Task: estimate the transition-state theory on r2SCAN+rVV10 result for bis(cyclopentadienyl)dimethylhafnium adsorbed on a full inhibitor layer of bis(dimethylamino)dimethylsilane (bound by SiMe2(NMe2)2 + H* → SiC4H12N* + C2H7N; 2.1 per nm²), less one molecule per cell, on amorphous SiO2 with 4.1 OH per 100 Å² of surface (cell footprint 1.45 nm²) (remark: not checked against measurements; one patch of a glass that a learned potential made; the reference layer relaxed to a lower form; the slab has a lower form; with estimated vibrations).
Answer: Arrhenius E_des for intact molecular desorption at 250 °C 0.71 eV, log10 of the pre-exponential factor for molecular desorption in s⁻¹ at 250 °C 17.8, common logarithm of k_des in s⁻¹ for the molecularly adsorbed species leaving intact at 150 °C 9.3, common logarithm of k_des in s⁻¹ for the molecularly adsorbed species leaving intact at 250 °C 11.0 and common logarithm of k_des in s⁻¹ for the molecularly adsorbed species leaving intact at 350 °C 12.1

Task: estimate the transition-state theory on ωB97M-V//r2SCAN+rVV10 result for (3-aminopropyl)triethoxysilane adsorbed on amorphous Si3N4 film surface with NH2 and NH site densities of 4.3 and 4.3 nm⁻², respectively (cell footprint 1.16 nm²) (remark: not checked against measurements; crowded by its periodic images; one patch of a glass that a learned potential made; the slab has a lower form).
Answer: Arrhenius E_des for intact molecular desorption at 250 °C 1.30 eV, common logarithm of k_des in s⁻¹ for the molecularly adsorbed species leaving intact at 150 °C 5.2, common logarithm of k_des in s⁻¹ for the molecularly adsorbed species leaving intact at 250 °C 8.1, common logarithm of k_des in s⁻¹ for the molecularly adsorbed species leaving intact at 350 °C 10.1 and common logarithm of k_des in s⁻¹ for the molecularly adsorbed species leaving intact at 450 °C 11.6

Q: What does transition-state theory on optB88-vdW//r2SCAN+rVV10 give for trimethylaluminium adsorbed on a full inhibitor layer of acetic acid (bound by AcOH → C2H3O2* + ½ H2; 7.6 per nm²) on bare Ru(0001) (1.57 nm² cell) (remark: not checked against measurements; the inhibitors move aside, over an unknown barrier; with estimated vibrations)?
A: The Arrhenius E_des for intact molecular desorption at 250 °C is 0.80 eV, the common logarithm of k_des in s⁻¹ for the molecularly adsorbed species leaving intact at 150 °C is 8.9, the common logarithm of k_des in s⁻¹ for the molecularly adsorbed species leaving intact at 250 °C is 10.8 and the common logarithm of k_des in s⁻¹ for the molecularly adsorbed species leaving intact at 350 °C is 12.0.

Q: What does transition-state theory on rev-vdW-DF2//r2SCAN+rVV10 give for bis(ethylcyclopentadienyl)ruthenium adsorbed on a full inhibitor layer of aniline (bound by aniline + OH* → C6H6N* + H2O; 4.2 per nm²) on amorphous HfO2 with 6.7 OH per nm² (1.19 nm² cell) (remark: not checked against measurements; one patch of a glass that a learned potential made; with estimated vibrations)?
A: The Arrhenius E_des for intact molecular desorption at 250 °C is 0.57 eV, the common logarithm of k_des in s⁻¹ for the molecularly adsorbed species leaving intact at 150 °C is 11.4 and the common logarithm of k_des in s⁻¹ for the molecularly adsorbed species leaving intact at 250 °C is 12.8.

Q: What does transition-state theory on r2SCAN+rVV10 give for bis(ethylbenzene)molybdenum adsorbed on a full inhibitor layer of acetylacetone (enol) (bound by Hacac + OH* → C5H7O2* + H2O; 3.6 per nm²), less one molecule per cell, on amorphous Al2O3 with 7.2 OH per 100 Å² of surface (cell footprint 1.11 nm²) (remark: not checked against measurements; crowded by its periodic images; one patch of a glass that a learned potential made; the slab has a lower form; with estimated vibrations)?
A: The Arrhenius E_des for intact molecular desorption at 250 °C is 0.66 eV, the log10 of the pre-exponential factor for molecular desorption in s⁻¹ at 250 °C is 18.4, the common logarithm of k_des in s⁻¹ for the molecularly adsorbed species leaving intact at 150 °C is 10.6, the common logarithm of k_des in s⁻¹ for the molecularly adsorbed species leaving intact at 250 °C is 12.1 and the common logarithm of k_des in s⁻¹ for the molecularly adsorbed species leaving intact at 350 °C is 13.1.

Task: estimate the transition-state theory on r2SCAN+rVV10 result for HfCl4 adsorbed on a full inhibitor layer of ethanol (bound by EtOH → C2H5O* + ½ H2; 4.7 per nm²), less one molecule per cell, on clean Cu(111) (cell footprint 1.48 nm²) (remark: not checked against measurements; includes a rearrangement of the surface; the inhibitors move aside, over an unknown barrier; with estimated vibrations).
Answer: Arrhenius E_des for intact molecular desorption at 250 °C 2.47 eV, log10 of the pre-exponential factor for molecular desorption in s⁻¹ at 250 °C 16.8, common logarithm of k_des in s⁻¹ for the molecularly adsorbed species leaving intact at 150 °C -12.6, common logarithm of k_des in s⁻¹ for the molecularly adsorbed species leaving intact at 250 °C -7.0 and common logarithm of k_des in s⁻¹ for the molecularly adsorbed species leaving intact at 350 °C -3.2

Task: estimate the transition-state theory on r2SCAN+rVV10 result for MoCl5 adsorbed on a full inhibitor layer of trimethylamine (bound by NMe3 → C3H8N* + ½ H2; 3.4 per nm²), less one molecule per cell, on clean W(110) (cell footprint 1.48 nm²) (remark: not checked against measurements; with estimated vibrations).
Answer: Arrhenius E_des for intact molecular desorption at 400 °C 4.62 eV, log10 of the pre-exponential factor for molecular desorption in s⁻¹ at 400 °C 18.7, common logarithm of k_des in s⁻¹ for the molecularly adsorbed species leaving intact at 250 °C -25.9, common logarithm of k_des in s⁻¹ for the molecularly adsorbed species leaving intact at 400 °C -15.9 and common logarithm of k_des in s⁻¹ for the molecularly adsorbed species leaving intact at 550 °C -9.6

Task: estimate the transition-state theory on r2SCAN+rVV10 result for pentakis(dimethylamido)tantalum adsorbed on clean Mo(110) (cell footprint 1.12 nm²) (remark: the adsorbed molecule has a nearly broken bond).
Answer: Arrhenius E_des for intact molecular desorption at 250 °C 2.68 eV, log10 of the pre-exponential factor for molecular desorption in s⁻¹ at 250 °C 22.3, common logarithm of k_des in s⁻¹ for the molecularly adsorbed species leaving intact at 150 °C -9.6, common logarithm of k_des in s⁻¹ for the molecularly adsorbed species leaving intact at 250 °C -3.5, common logarithm of k_des in s⁻¹ for the molecularly adsorbed species leaving intact at 350 °C 0.6 and common logarithm of k_des in s⁻¹ for the molecularly adsorbed species leaving intact at 450 °C 3.6

Q: What does transition-state theory on r2SCAN+rVV10 give for bis(ethylbenzene)molybdenum adsorbed on a full inhibitor layer of acetylacetone (enol) (bound by Hacac → C5H7O2* + ½ H2; 3.4 per nm²) on clean TiN (100) facet (cell footprint 1.78 nm²) (remark: not checked against measurements; with estimated vibrations)?
A: The Arrhenius E_des for intact molecular desorption at 250 °C is 0.56 eV, the log10 of the pre-exponential factor for molecular desorption in s⁻¹ at 250 °C is 18.4, the common logarithm of k_des in s⁻¹ for the molecularly adsorbed species leaving intact at 150 °C is 11.7 and the common logarithm of k_des in s⁻¹ for the molecularly adsorbed species leaving intact at 250 °C is 13.0.

Task: estimate the transition-state theory on r2SCAN+rVV10 result for (cyclopentadienyl)tris(dimethylamido)hafnium adsorbed on amorphous MoO3 with 4.1 OH per nm² (a model of molybdenum's native oxide) (1.46 nm² cell) (remark: not checked against measurements; an electron probably moves on adsorption; one patch of a glass that a learned potential made).
Answer: Arrhenius E_des for intact molecular desorption at 250 °C 1.38 eV, log10 of the pre-exponential factor for molecular desorption in s⁻¹ at 250 °C 20.8, common logarithm of k_des in s⁻¹ for the molecularly adsorbed species leaving intact at 150 °C 4.4, common logarithm of k_des in s⁻¹ for the molecularly adsorbed species leaving intact at 250 °C 7.5, common logarithm of k_des in s⁻¹ for the molecularly adsorbed species leaving intact at 350 °C 9.6 and common logarithm of k_des in s⁻¹ for the molecularly adsorbed species leaving intact at 450 °C 11.1